DFT results

According to HISS, CaGeO3 perovskite in Pnma (-2.25% biaxial strain in the (100) plane, other dimensions held) has a calculated band gap Eg of 5.50 eV.